Simulation summary

Q: What does r2SCAN with independent particles and HSE06's gap, at long wavelengths give for Al₂AsCuSe₂ (I4̄m2)?
A: The long-wave birefringence by independent particles is 0.049 and the long-wave refractive index by independent particles is 2.60.

As measured, Al2Ca3O6 (phase not stated) has a refractive index of 1.71 (at 589 nm, cubic).
Q: What does r2SCAN+rVV10 with independent particles and HSE06's gap, at long wavelengths give for Al₂Ca₃O₆ (R3̄)?
A: The long-wave birefringence by independent particles is 0.018 and the long-wave refractive index by independent particles is 1.70.

Task: estimate the r2SCAN with independent particles and G0W0's gap, at long wavelengths result for Ga₂MgN₄Si (I4̄2m).
Answer: long-wave birefringence by independent particles 0.016 and long-wave refractive index by independent particles 2.07

Q: What does r2SCAN with independent particles and HSE06's gap, at long wavelengths give for monoclinic MoO₆Y₂?
A: The long-wave birefringence by independent particles is 0.094 and the long-wave refractive index by independent particles is 2.10.

In experiments on GeMg2O4 (spinel, Fd-3m), the refractive index is 1.768 (at 589 nm).
Q: What does r2SCAN with independent particles and HSE06's gap, at long wavelengths give for GeMg₂O₄ (R3̄)?
A: The long-wave birefringence by independent particles is 0.013 and the long-wave refractive index by independent particles is 1.60.

Task: estimate the r2SCAN with independent particles and HSE06's gap, at long wavelengths result for AgInTe₄Zn₂ (I4̄).
Answer: long-wave birefringence by independent particles 0.013 and long-wave refractive index by independent particles 2.84

Q: What does an independent-particle absorption spectrum (r2SCAN+rVV10, shifted to HSE06's gap) give for BaIn₂Sb₄ (Pnma)?
A: The long-wave birefringence by independent particles is 0.952, the spread of the onset of absorption between polarisations is 0.26 eV, the long-wave refractive index by independent particles is 4.48, the electronic permittivity by independent particles is 20.03, the limiting solar efficiency of a film 50 nm thick is 10.1 % and the calculated height of the onset of absorption above the band gap is 0.32 eV.

Task: estimate the r2SCAN with independent particles and HSE06's gap, at long wavelengths result for BiCaO₆SrY (P2₁).
Answer: long-wave birefringence by independent particles 0.015 and long-wave refractive index by independent particles 1.98